First-principles data

Rb2SrThS4 (space group P2/m) was studied in r²SCAN+rVV10, where its number of electrons in occupied 4p states per Rb atom equals 6.0, its barycentre of the filled part of the Rb 4p band referenced to the valence band edge Ev equals -10.01 eV, its number of electrons in occupied 6d states per Th atom equals 2.2, its number of electrons in occupied 5f states per Th atom equals 0.6, its barycentre of the filled part of the Th 5f band referenced to the valence band edge Ev equals -0.83 eV and its number of electrons in occupied 3p states per S atom equals 5.1.
tetragonal CaMnMo₂O₈ (space group I4̄m2) was studied in r²SCAN+U, where its number of electrons in occupied 3d states per Mn atom equals 5.1, its barycentre of the filled part of the Mn 3d band referenced to the valence band edge Ev equals -1.77 eV, its number of electrons in occupied 4d states per Mo atom equals 3.4, its barycentre of the filled part of the Mo 4d band referenced to the valence band edge Ev equals -4.05 eV, its number of electrons in occupied 2p states per O atom equals 4.9 and its barycentre of the filled part of the O 2p band referenced to the valence band edge Ev equals -2.35 eV.